Relaxed structures from a DFT study of Re on Ga's site in InGaAs2 (P-4m2); In and Ga in alternate (001) planes (the real alloy is mostly random)

They can include metastable forms, forms that only their symmetry keeps from distorting, and reference structures, such as a clean host or a free molecule. Many lattices were held, and may come from another functional. Learned potentials proposed many of the starting structures, and made any amorphous part.

A supercell with the defect (108 As, 53 Ga, 54 In and 1 Re atoms), relaxed in r2SCAN:
216
Lattice="12.459 -12.459 0 12.459 12.459 0 0 0 17.7673" pbc="T T T"
In 8.306 -8.303 0.002
In 12.464 -8.304 0.005
In 16.606 -8.304 0.006
In 8.305 -4.151 0
In 12.46 -4.151 -0.001
In 16.611 -4.151 -0.002
In 0.004 0 0.004
In 4.149 0 0.004
In 8.306 0.001 0.002
In 12.459 0.001 0.001
In 16.612 0.001 0.001
In 20.765 0.001 0.002
In 8.306 4.156 0.002
In 12.459 4.155 0.001
In 16.611 4.155 0.001
In 8.306 8.308 0
As 12.526 -10.381 1.647
As 8.305 -6.226 1.608
As 12.457 -6.224 1.609
As 16.614 -6.224 1.609
As 4.155 -2.079 1.609
As 8.307 -2.076 1.608
As 12.459 -2.076 1.608
As 16.612 -2.076 1.608
As 20.764 -2.075 1.608
As 4.086 2.077 1.648
As 8.298 2.079 1.608
As 12.456 2.078 1.609
As 16.615 2.078 1.609
As 20.773 2.079 1.608
As 8.306 6.233 1.608
As 12.458 6.232 1.608
As 16.613 6.232 1.608
As 12.457 10.38 1.609
Ga 10.39 -10.386 2.964
Ga 10.382 -6.232 2.961
Ga 14.535 -6.241 2.959
Ga 2.077 -2.072 2.96
Ga 6.23 -2.081 2.961
Ga 10.382 -2.081 2.961
Ga 14.535 -2.086 2.959
Ga 18.689 -2.081 2.961
Re 2.076 2.071 2.957
Ga 6.221 2.073 2.964
Ga 10.377 2.072 2.964
Ga 14.535 2.072 2.962
Ga 18.694 2.072 2.964
Ga 6.23 6.227 2.961
Ga 10.382 6.226 2.961
Ga 14.535 6.231 2.959
Ga 18.689 6.226 2.961
Ga 10.382 10.378 2.961
As 14.536 -8.379 4.272
As 10.379 -8.307 4.314
As 6.231 -4.156 4.315
As 10.382 -4.155 4.315
As 14.535 -4.164 4.315
As 18.689 -4.155 4.316
As 6.234 -0.005 4.314
As 10.382 -0.003 4.316
As 14.536 -0.006 4.314
As 18.689 -0.003 4.316
As 22.838 -0.005 4.314
As 2.077 0.066 4.273
As 6.233 4.152 4.315
As 10.382 4.15 4.315
As 14.536 4.153 4.313
As 18.689 4.15 4.315
As 10.381 8.303 4.315
As 14.536 8.31 4.315
In 12.459 -12.451 5.917
In 8.306 -8.304 5.925
In 12.459 -8.31 5.916
In 4.154 -4.151 5.92
In 8.306 -4.152 5.923
In 12.459 -4.151 5.921
In 16.612 -4.151 5.921
In 4.153 0.008 5.917
In 8.306 0.002 5.925
In 12.46 0.002 5.922
In 16.612 0.002 5.922
In 20.765 0.002 5.925
In 4.153 4.149 5.917
In 8.307 4.155 5.925
In 12.46 4.155 5.921
In 16.612 4.155 5.921
In 8.306 8.308 5.923
In 12.458 8.308 5.92
As 12.457 -10.38 7.532
As 8.306 -6.227 7.531
As 12.463 -6.23 7.526
As 16.608 -6.229 7.526
As 4.149 -2.072 7.526
As 8.306 -2.075 7.531
As 12.459 -2.075 7.53
As 16.612 -2.075 7.53
As 20.765 -2.075 7.531
As 4.155 2.078 7.533
As 8.306 2.078 7.532
As 12.459 2.079 7.53
As 16.612 2.079 7.53
As 20.765 2.078 7.532
As 8.306 6.232 7.531
As 12.459 6.232 7.529
As 16.612 6.232 7.53
As 12.463 10.387 7.526
Ga 10.384 -6.236 8.881
Ga 14.535 -6.235 8.883
Ga 2.077 -2.078 8.883
Ga 6.229 -2.075 8.881
Ga 10.383 -2.081 8.884
Ga 14.536 -2.081 8.883
Ga 18.688 -2.081 8.884
Ga 2.077 2.073 8.881
Ga 6.23 2.073 8.885
Ga 10.383 2.073 8.884
Ga 14.536 2.073 8.883
Ga 18.688 2.073 8.884
Ga 22.841 2.073 8.884
Ga 6.228 6.223 8.881
Ga 10.382 6.227 8.883
Ga 14.535 6.227 8.883
Ga 18.689 6.227 8.883
Ga 10.383 10.384 8.881
As 10.382 -8.309 10.238
As 14.535 -8.309 10.237
As 6.227 -4.153 10.236
As 10.382 -4.158 10.236
As 14.535 -4.156 10.236
As 18.689 -4.158 10.236
As 2.077 -0.002 10.237
As 6.23 -0.002 10.239
As 10.382 -0.003 10.238
As 14.536 -0.003 10.237
As 18.689 -0.003 10.238
As 22.841 -0.002 10.239
As 6.23 4.15 10.238
As 10.383 4.151 10.238
As 14.535 4.151 10.237
As 18.688 4.151 10.238
As 10.385 8.306 10.236
As 14.535 8.304 10.237
In 8.306 -8.305 11.845
In 12.46 -8.305 11.845
In 4.153 -4.151 11.845
In 8.304 -4.153 11.844
In 12.458 -4.151 11.844
In 16.612 -4.151 11.844
In 0.001 0.002 11.845
In 4.152 0.002 11.845
In 8.306 0.001 11.847
In 12.459 0.002 11.845
In 16.612 0.002 11.845
In 20.765 0.001 11.846
In 4.152 4.154 11.845
In 8.306 4.154 11.845
In 12.459 4.155 11.845
In 16.611 4.155 11.845
In 8.307 8.306 11.844
In 12.459 8.308 11.845
As 12.46 -10.381 13.453
As 8.308 -6.23 13.455
As 12.46 -6.227 13.451
As 16.611 -6.227 13.452
As 4.152 -2.074 13.452
As 8.304 -2.076 13.454
As 12.458 -2.074 13.452
As 16.613 -2.074 13.453
As 20.767 -2.076 13.454
As 4.152 2.078 13.453
As 8.305 2.078 13.455
As 12.459 2.079 13.453
As 16.612 2.079 13.453
As 20.766 2.078 13.455
As 8.304 6.229 13.455
As 12.459 6.231 13.453
As 16.612 6.231 13.453
As 12.46 10.384 13.452
Ga 10.385 -10.386 14.806
Ga 10.387 -6.233 14.808
Ga 14.535 -6.232 14.805
Ga 6.227 -2.079 14.808
Ga 10.382 -2.08 14.806
Ga 14.535 -2.08 14.805
Ga 18.689 -2.08 14.806
Ga 2.077 2.073 14.808
Ga 6.227 2.073 14.807
Ga 10.382 2.073 14.807
Ga 14.536 2.073 14.806
Ga 18.689 2.073 14.807
Ga 6.225 6.226 14.808
Ga 10.382 6.226 14.806
Ga 14.535 6.226 14.806
Ga 18.689 6.226 14.806
Ga 10.385 10.379 14.808
Ga 14.535 10.379 14.806
As 10.384 -8.312 16.164
As 14.536 -8.307 16.158
As 6.23 -4.156 16.159
As 10.382 -4.155 16.16
As 14.535 -4.155 16.159
As 18.689 -4.155 16.16
As 2.077 -0.005 16.158
As 6.229 0 16.163
As 10.382 -0.003 16.161
As 14.535 -0.002 16.16
As 18.689 -0.003 16.161
As 22.842 0 16.163
As 6.228 4.147 16.165
As 10.382 4.15 16.161
As 14.535 4.15 16.16
As 18.688 4.15 16.161
As 10.382 8.303 16.16
As 14.535 8.303 16.159
In 4.152 -4.152 17.765
In 12.459 8.307 17.765
